Computed values

Crystal; Space group; Theory; Result
TiVSb; I4/mmm; r2SCAN; "field gradient Vzz (Ti) -3.50 ×10²¹ V/m²; field gradient's asymmetry (Ti) 0.00; quadrupole coupling size (Ti) 20.9 MHz; highest NQR line (Ti) 4.48 MHz; field gradient Vzz (V) -3.46 ×10²¹ V/m²; field gradient's asymmetry (V) 0.15"
K₃LiZr₂Te₆; C2/m; r2SCAN+rVV10; "field gradient Vzz (Li) -0.012 ×10²¹ V/m²; field gradient's asymmetry (Li) 0.40; quadrupole coupling size (Li) 0.011 MHz; highest NQR line (Li) 0.006 MHz; field gradient Vzz (Zr) -0.76 ×10²¹ V/m²; field gradient's asymmetry (Zr) 0.13"
MnCo₂CuN; P4/mmm; r2SCAN; "field gradient Vzz (N) -0.56 ×10²¹ V/m²; field gradient's asymmetry (N) 0.00; quadrupole coupling size (N) 0.277 MHz; highest NQR line (N) 0.207 MHz"
Cs₂SbAs₂; Fmmm; r2SCAN+rVV10; "field gradient Vzz (Sb) -31.5 ×10²¹ V/m²; field gradient's asymmetry (Sb) 0.51; quadrupole coupling size (Sb) 414 MHz; highest NQR line (Sb) 119 MHz; field gradient Vzz (As) -18.7 ×10²¹ V/m²; field gradient's asymmetry (As) 0.59"
Hf2MoGa5; I4/mmm; r2SCAN; "field gradient Vzz (Hf) -18.6 ×10²¹ V/m²; field gradient's asymmetry (Hf) 0.02; quadrupole coupling size (Hf) 1517 MHz; highest NQR line (Hf) 325 MHz; field gradient Vzz (Mo) 7.18 ×10²¹ V/m²; field gradient's asymmetry (Mo) 0.00"
Sr2Pt4Ge3P; P-4m2; r2SCAN; "field gradient Vzz (Sr) 0.79 ×10²¹ V/m²; field gradient's asymmetry (Sr) 0.72; quadrupole coupling size (Sr) 5.80 MHz; highest NQR line (Sr) 0.924 MHz; field gradient Vzz (P) -3.77 ×10²¹ V/m²; field gradient's asymmetry (P) 0.00"
ordered Ba₁.₅Sr₀.₅Pt; C2/m; r2SCAN+rVV10; "field gradient Vzz (Sr) 0.97 ×10²¹ V/m²; field gradient's asymmetry (Sr) 0.27; quadrupole coupling size (Sr) 7.15 MHz; highest NQR line (Sr) 1.18 MHz"
Nb3Ru; Cmcm; r2SCAN; "field gradient Vzz (Ru) -4.21 ×10²¹ V/m²; field gradient's asymmetry (Ru) 0.02; quadrupole coupling size (Ru) 46.8 MHz; highest NQR line (Ru) 14.0 MHz"
K2Na2Sb2F10·3H2O; Cmcm; r2SCAN; "field gradient Vzz (K) 0.44 ×10²¹ V/m²; field gradient's asymmetry (K) 0.53; quadrupole coupling size (K) 0.645 MHz; highest NQR line (K) 0.338 MHz; field gradient Vzz (Na) -0.33 ×10²¹ V/m²; field gradient's asymmetry (Na) 0.93"
CaSc2Au4Al; R-3m; r2SCAN; "field gradient Vzz (Ca) -1.68 ×10²¹ V/m²; field gradient's asymmetry (Ca) 0.00; quadrupole coupling size (Ca) 1.65 MHz; highest NQR line (Ca) 0.354 MHz; field gradient Vzz (Sc) 3.49 ×10²¹ V/m²; field gradient's asymmetry (Sc) 0.00"
YRh2GaGe; I4mm; r2SCAN; "field gradient Vzz (Y) -5.82 ×10²¹ V/m²; field gradient's asymmetry (Y) 0.00; field gradient Vzz (Rh) -0.74 ×10²¹ V/m²; field gradient's asymmetry (Rh) 0.05; field gradient Vzz (Ga) 1.82 ×10²¹ V/m²; field gradient's asymmetry (Ga) 0.00"
Rb₂SnSe₂S; P1̄; r2SCAN+rVV10; "field gradient Vzz (Sn) -12.5 ×10²¹ V/m²; field gradient's asymmetry (Sn) 0.96; field gradient Vzz (S) -13.0 ×10²¹ V/m²; field gradient's asymmetry (S) 0.47; quadrupole coupling size (S) 21.7 MHz; highest NQR line (S) 11.3 MHz"
ZrSeS; P2₁/m; r2SCAN+rVV10; "field gradient Vzz (Zr) -1.28 ×10²¹ V/m²; field gradient's asymmetry (Zr) 0.18; quadrupole coupling size (Zr) 5.47 MHz; highest NQR line (Zr) 1.63 MHz; field gradient Vzz (Se) 1.19 ×10²¹ V/m²; field gradient's asymmetry (Se) 0.24"
Mg₄Pt₇Ge₆; Im3̄m; r2SCAN; "field gradient Vzz (Mg) 2.94 ×10²¹ V/m²; field gradient's asymmetry (Mg) 0.00; quadrupole coupling size (Mg) 14.1 MHz; highest NQR line (Mg) 4.24 MHz; field gradient Vzz (Ge) -2.20 ×10²¹ V/m²; field gradient's asymmetry (Ge) 0.00"
VRhPtZn; P4mm; r2SCAN; "field gradient Vzz (V) 0.70 ×10²¹ V/m²; field gradient's asymmetry (V) 0.00; quadrupole coupling size (V) 0.881 MHz; highest NQR line (V) 0.189 MHz; field gradient Vzz (Rh) 5.32 ×10²¹ V/m²; field gradient's asymmetry (Rh) 0.00"
LaPtSn; P6̄2m; r2SCAN; "field gradient Vzz (La) -4.51 ×10²¹ V/m²; field gradient's asymmetry (La) 0.41; quadrupole coupling size (La) 22.5 MHz; highest NQR line (La) 4.74 MHz; field gradient Vzz (Sn) 7.91 ×10²¹ V/m²; field gradient's asymmetry (Sn) 0.00"
NaMgGaF₆; P3̄1c; r2SCAN; "field gradient Vzz (Na) -0.082 ×10²¹ V/m²; field gradient's asymmetry (Na) 0.00; quadrupole coupling size (Na) 0.207 MHz; highest NQR line (Na) 0.104 MHz; field gradient Vzz (Mg) 0.69 ×10²¹ V/m²; field gradient's asymmetry (Mg) 0.00"
C₁₆H₁₄CaO₈; C2/c; r2SCAN+rVV10; "field gradient Vzz (Ca) 0.80 ×10²¹ V/m²; field gradient's asymmetry (Ca) 0.59; quadrupole coupling size (Ca) 0.791 MHz; highest NQR line (Ca) 0.163 MHz"
BaYMn₂S₅; P4/mmm; r2SCAN; field gradient Vzz (Mn) 0.00 ×10²¹ V/m²
MgC₂O₄·2H₂O; Fddd; r2SCAN+rVV10; "field gradient Vzz (Mg) 1.28 ×10²¹ V/m²; field gradient's asymmetry (Mg) 0.21; quadrupole coupling size (Mg) 6.14 MHz; highest NQR line (Mg) 1.83 MHz; field gradient Vzz (H) 3.50 ×10²¹ V/m²; field gradient's asymmetry (H) 0.13"
CsMnZrSe₃; Cmcm; r2SCAN+rVV10; "field gradient Vzz (Cs) 8.11 ×10²¹ V/m²; field gradient's asymmetry (Cs) 0.39; quadrupole coupling size (Cs) 0.673 MHz; highest NQR line (Cs) 0.142 MHz; field gradient Vzz (Mn) -3.23 ×10²¹ V/m²; field gradient's asymmetry (Mn) 0.10"
ScPd₂Al; P4/mmm; r2SCAN; "field gradient Vzz (Sc) 0.06 ×10²¹ V/m²; field gradient's asymmetry (Sc) 0.00; quadrupole coupling size (Sc) 0.345 MHz; highest NQR line (Sc) 0.074 MHz; field gradient Vzz (Pd) -2.40 ×10²¹ V/m²; field gradient's asymmetry (Pd) 0.00"
PuTcB₂; Pnma; r2SCAN; "field gradient Vzz (Tc) 13.2 ×10²¹ V/m²; field gradient's asymmetry (Tc) 0.03; quadrupole coupling size (Tc) 41.1 MHz; highest NQR line (Tc) 6.86 MHz; field gradient Vzz (B) -0.27 ×10²¹ V/m²; field gradient's asymmetry (B) 0.73"
PtCuZn2; Pmmn; r2SCAN; "field gradient Vzz (Cu) -2.02 ×10²¹ V/m²; field gradient's asymmetry (Cu) 0.93; quadrupole coupling size (Cu) 10.8 MHz; highest NQR line (Cu) 6.11 MHz; field gradient Vzz (Zn) 1.94 ×10²¹ V/m²; field gradient's asymmetry (Zn) 0.48"
Ba₂LaPt; P4/nmm; r2SCAN; "field gradient Vzz (La) 6.81 ×10²¹ V/m²; field gradient's asymmetry (La) 0.00; quadrupole coupling size (La) 33.9 MHz; highest NQR line (La) 7.27 MHz"
Cs₃Rb₂KH₆; C2/m; r2SCAN+rVV10; "field gradient Vzz (Rb) 2.21 ×10²¹ V/m²; field gradient's asymmetry (Rb) 0.29; quadrupole coupling size (Rb) 7.13 MHz; highest NQR line (Rb) 3.62 MHz; field gradient Vzz (K) 0.77 ×10²¹ V/m²; field gradient's asymmetry (K) 0.29"
Sm₃RuO₇; Amm2; r2SCAN; "field gradient Vzz (Ru) 7.47 ×10²¹ V/m²; field gradient's asymmetry (Ru) 0.02; quadrupole coupling size (Ru) 83.1 MHz; highest NQR line (Ru) 24.9 MHz"
KYCuS3; P21/m; r2SCAN+rVV10; "field gradient Vzz (Cu) -5.57 ×10²¹ V/m²; field gradient's asymmetry (Cu) 0.05; quadrupole coupling size (Cu) 29.6 MHz; highest NQR line (Cu) 14.8 MHz"
HfZr₃In₂C₂; P3m1; r2SCAN; "field gradient Vzz (Hf) 11.4 ×10²¹ V/m²; field gradient's asymmetry (Hf) 0.00; quadrupole coupling size (Hf) 930 MHz; highest NQR line (Hf) 199 MHz"
FeTaNb₂Se₁₀; Pm; r2SCAN+rVV10; "field gradient Vzz (Fe) -6.58 ×10²¹ V/m²; field gradient's asymmetry (Fe) 0.49; field gradient Vzz (Ta) -11.2 ×10²¹ V/m²; field gradient's asymmetry (Ta) 0.40; quadrupole coupling size (Ta) 858 MHz; highest NQR line (Ta) 181 MHz"
ScNi₂Si₃; I4/mmm; r2SCAN; "field gradient Vzz (Sc) 0.86 ×10²¹ V/m²; field gradient's asymmetry (Sc) 0.00; quadrupole coupling size (Sc) 4.56 MHz; highest NQR line (Sc) 0.977 MHz"
LaY₂Ag₆; P6/mmm; r2SCAN; "field gradient Vzz (La) 11.4 ×10²¹ V/m²; field gradient's asymmetry (La) 0.00; quadrupole coupling size (La) 56.9 MHz; highest NQR line (La) 12.2 MHz; field gradient Vzz (Y) -0.51 ×10²¹ V/m²; field gradient's asymmetry (Y) 0.00"